crystal	space group	case	functional	remark	result
3R-molybdenum(IV) sulfide	R3m	Al in an interstitial position (Al_i)	DD-RSH-CAM + a hydrogenic model with r²SCAN's band mass	a lower state may be missing; this method missed its lab check	donor level (+/0) above Ev 1.25 eV; donor ionization energy (+/0) 0.08 eV
amorphous phase of In-Ga-Zn-O with 1:3:6 cation stoichiometry	-	Zn atom (bonded to 4 O; 2.34 Å from the defect) at an O vacancy holding one H (charge -1; as H on metal; the missing O was bonded to 1 In, 1 Ga and 2 Zn; nearest metals Zn at 1.5 Å, Ga at 1.7 Å, Zn at 2.0 Å, In at 2.6 Å and Ga at 3.5 Å)	DFT (r2SCAN)	such values missed their lab check; a learned potential made the glass; metals trap two of the electrons, and in HSE06 such forms are almost never as stable as charge +1	C_Q(⁶⁷Zn) -21.9 MHz; quadrupolar asymmetry 0.87
(001) surface of SnF4	-	reaction SnH3* + F* + SiH4(g) → SnH4* + SiH3F(g) at a top Sn atom (originally bonded to 6 F), 1.65 nm² supercell	rev-vdW-DF2//r²SCAN+rVV10	not checked against measurements; a state may be metastable	ΔE_rxn for the ligand-uptake step -0.13 eV
clean, distorted cubic TaN(100) surface	-	surface Ta atom (bonded to 5 N, and to Cl of the adsorbate; 0.6 Å below the adsorbate-free surface's top heavy atom) beside intact adsorbed AlMe2Cl, 0.65 nm⁻² coverage	RPBE ΔSCF on r²SCAN+rVV10 geometries	its lab check passed, but had no case like this; the thin slab distorts; the surface is metastable, as it has a lower form; the slab is probably too thin, so it may be 0.4 eV off; its calibration, in a metal, may not carry over	binding energy of the Ta 4f7/2 photoemission line (zero at the Fermi level, calibrated using one measured line) 23.78 eV
cubic yttrium(III) oxide	Ia-3	O self-interstitial (O_i), charge 0, C1 symmetry, atom: the defect's O, with 1 O and 3 Y as neighbours	DFT (r2SCAN)	-	ωE (stiffest axis, all other atoms clamped) 648 cm-1; ν̃_E (intermediate-stiffness axis, all other atoms fixed) 543 cm-1; lowest principal Einstein frequency of the atom with the rest of the lattice held fixed 278 cm-1
aqueous H3PO4/H3O⁺ scission of the Si-O bond of Si(OH)2-O within the cyclic cluster Si(OH)2O(SiH2O)3, a SiO2 model	-	extra explicit H2O: 3, etchant: 1 mol/L, preassociated, mechanism: associative	ωB97M-V/SMD//B3LYP-D4	this method missed its lab check	relative electronic energy of the pre-reactive complex (separated reactants set to zero) -51.4 kJ/mol; ΔE_elec of TS1 (Si–O formation, H transfer) vs. separated reactants -18.7 kJ/mol; ΔEel (separated reactants → INT1 adduct) -33.0 kJ/mol; ΔE_elec of the H-transfer transition state TS2 vs. separated reactants -17.3 kJ/mol; ΔEel(separated reactants → adduct IM2) -25.0 kJ/mol; electronic energy of the third TS with respect to the isolated reactants, Si-O bond cleavage coupled with transfer of 2 H -4.8 kJ/mol
zincite (zinc(II) oxide)	-	Ag substituting for Zn (AgZn), q = -1, without phonon-carrier scattering, orientational average	PBEsol (partly with r²SCAN force constants) + T-matrix and Boltzmann transport	the same calculation in r2SCAN missed its lab check on dopants that give free carriers; the defect's scattering is probably a little low; rough, as an atom is too loosely held to be harmonic	n_defect for a 10% reduction in κL at 300 K 7.4e+18 cm⁻³; n_defect for a 50% reduction in κL at 300 K 1.2e+20 cm⁻³
Ga_Al near the Al2O3/GaN(0001) interface	-	interface 1 between GaN (Ga face, (0001)) and amorphous Al2O3, 4.8 Å into the Al2O3, 4 O nearest neighbours	hybrid DFT (HSE06)	one site in one model; one charge is only metastable; the glass itself may hold the carrier; this method missed its lab check	defect level (0/-2) above EV of a-Al2O3 4.36 eV; (0/-2) charge transition level below the CBM of amorphous Al2O3 1.08 eV
uncovered (0001) face of ruthenium	-	band of the symmetric W-C stretch of C bonded to O and W (one mode per cell) at the reacting site after the step W(CO)6 → W(CO)5* + CO*, 1.0 nm² surface cell	DFT (PBEsol)	not checked against measurements; the product may have lower forms	infrared intensity per cell for polarization perpendicular to the surface 4.7 km/mol
Ge(100)-(2×1) with coadsorbed OH and H (one pair per dimer, all OH along one edge of the dimer row)	-	band of the Hf-O stretch of O bonded to Ge and Hf (mixed with the motion of the slab's own bonds; Ge-O stretch of O bonded to Ge and Hf; 2 modes per cell) at the reacting site after the step O-H* + Hf(NEtMe)4 → O-Hf(NEtMe)3* + HNEtMe, 1.3 nm² surface cell	rev-vdW-DF2	the product may have lower forms	intensity-weighted centroid of the harmonic frequencies 310 cm-1
iridium dioxide (IrO2)	P42/mnm	Ga_i diffusion	RPBE on r²SCAN geometries	not checked against measurements	energy barrier for migration parallel to [001] 0.29 eV; migration energy for three-dimensional diffusion 1.44 eV; transition-state solution energy of Ga, highest saddle, vs. elemental bulk Ga 2.54 eV
amorphous In-Zn oxide (In:Zn = 2:1)	-	O atom (bonded to 4 In; 3.50 Å from the defect) at interstitial H (charge -1; as a hydroxyl; nearest metals In at 2.4 Å, In at 2.5 Å, In at 2.6 Å, Zn at 2.6 Å and In at 2.9 Å)	DFT (r2SCAN)	not checked against measurements; a learned potential made the glass; the structure isn't a minimum in HSE06; it may ionize in a larger cell; metals trap two of the electrons, and in HSE06 such forms are almost never as stable as charge +1; includes a lasting rearrangement of the glass; without the cell's charged background, about 0.2 eV higher per unit of positive charge; with the core hole its sign may differ	initial-state O 1s binding energy relative to the average for oxygen in the defect-free film 0.17 eV; initial-state O 1s core-level binding energy shift relative to the same atom in the defect-free structure 0.15 eV
reaction NiCl2* + Si* → NiCl* + SiCl* on Ni-terminated δ-Ni2Si(100) (axes b < a < c) precovered with 13.4 Si per nm²	-	supercell area of 1.05 nm²	optB88-vdW//rev-vdW-DF2	the same calculation in rev-vdW-DF2 missed its lab check on clean surfaces' barriers; the clean surface's value is doubtful; the barrier may be too low, as DFT didn't follow the whole path	ΔΔE_TS (covered − clean, each vs. gas phase) 0.66 eV
zinc-blende GaAs	F-43m	Te on As's site, charge +1	DFT (r2SCAN)	such values missed their lab check, which had only other elements; one k-point can split like atoms by about 0.3 eV	initial-state chemical shift of the Ga 2p binding energy with respect to the defect-free host, averaged over 4 atoms located 2.7 Å from the center of the defect 0.46 eV
clean Ta(110) single-crystal surface	-	ordered monolayer of the sulfonic acid C12H26O3S (R-SO3H → RSO3* + ½ H2, R = dodecyl), 3.72 × 10¹⁴ molecules/cm², 2 per cell	r²SCAN+rVV10 on rev-vdW-DF2 geometries	this kind of calculation missed its lab check; such changes were mostly too negative	work function change upon coating -2.95 eV
N_O defect near the interface between amorphous HfO2 and the amorphous InGa3Zn2O8 beneath it	-	distance from interface 1 into the amorphous InGa3Zn2O8: 0.6 Å	TASK	one site in one model; includes a wider rearrangement of the stack; an unsure charge correction; the same calculation in HSE06 missed its lab check	defect level (+5/+3) above EV of a-InGa3Zn2O8 1.71 eV
2H-tungsten(IV) selenide	-	O-H pair (O_Se–H_i), 2H polytype, at the measured lattice, charge 0, C3v symmetry, local vibrational mode: the 2nd highest of 4, a bend or wag of H across its bond to O, 2-fold degenerate	DFT (r2SCAN)	a nearby empty level may soften the modes too much	H→D isotope shift of the defect's harmonic vibrational frequency -176.0 cm-1; H/D wavenumber ratio in the harmonic approximation on deuteration of the defect 1.292; isotopic shift in harmonic frequency when the defect's ¹⁶O is replaced by ¹⁸O -6.9 cm-1
wurtzite AlN	P63mc	O on N's site next to a vacancy of Al, charge -1, C1 but nearly Cs symmetry	HSE06 at r²SCAN's lattice	-	average distance between the defect O atom and 3 neighboring Al atoms 1.822 Å
diamond cubic elemental silicon	-	substitutional Ag dopant (AgSi), charge +1, spin 1, about Cs symmetry, nucleus: Ag with 4 Si at 2.47 to 2.54 Å, part of the defect, 2.49 Å from the atom with the most spin	DD-PBE0 on HSE06 geometries	transition-metal guests' couplings missed their lab check; the ground state is unsure; the orbital term is left out, and may be large	anisotropic ¹⁰⁷Ag hyperfine constant b (A∥ = a + 2b) 7.97 MHz
amorphous In-Zn oxide (In:Zn = 5:1)	-	O atom (neighbours In at 2.18 Å (which has 6 O), In at 2.25 Å (6 O), In at 2.25 Å (7 O), In at 2.28 Å (6 O)), defect-free, quenched sample 6, 1 eV broadening, energy scale calibrated to ZnO's measured peak	r²SCAN with a full core hole	not checked against measurements; a learned potential made the glass	absolute height of the 1st of 3 peaks in the oxygen K-edge absorption spectrum 1.38 Mb; X-ray absorption cross-section σ at the 2nd of 3 O K-edge peaks 0.63 Mb; σ_peak (O K-edge XAS, peak 3 of 3) 0.51 Mb
Re solute at the Σ5(310)[001] STGB in fcc Cu	-	solute coverage of one atom per 0.81 nm²	DFT (PBEsol)	the same calculation in r2SCAN missed its lab check	ΔE_seg for the most stable segregation site, bulk Cu substitutional reference (negative = attractive) -0.40 eV
reaction CoCp2* → Co(cyclo[CCHCHCHCH])(Cp)* + H* on Co/Si-terminated CoSi(100) precovered with 14.1 Si per nm²	-	supercell area of 1.56 nm²	optB88-vdW//rev-vdW-DF2	the same calculation in rev-vdW-DF2 missed its lab check on clean surfaces' barriers	activation energy (Ea) relative to the adsorbed reactant state 0.59 eV; transition-state energy relative to the gas-phase reactant -0.69 eV; ΔΔE_TS (covered − clean, each vs. gas phase) 0.48 eV
ordered Hf0.5Zr0.5O2	P-1	Ag in an interstitial position (Ag_i), ordered phase of the alloy	hybrid DFT (HSE06)	-	nearest-neighbour Ag–O distance, charge state +3 1.95 Å; nearest-neighbour Ag–O distance, charge state +2 2.07 Å; nearest-neighbour Ag–O distance, charge state +1 2.13 Å; nearest-neighbour Ag–O distance, charge state -1 2.12 Å
low quartz (silicon dioxide)	-	F-vacancy pair (FO–VO), spin-polarized, total moment 0 μB at charge state +1 and 1 μB at charge state 0	r²SCAN + one-dimensional multiphonon theory with HSE06 coupling	one vibration describes it poorly; the carrier changes its orbital on the way; such values missed their lab check badly, and real capture can be far faster	σp (direct multiphonon, 300 K, q = 0) 9.8e-21 cm²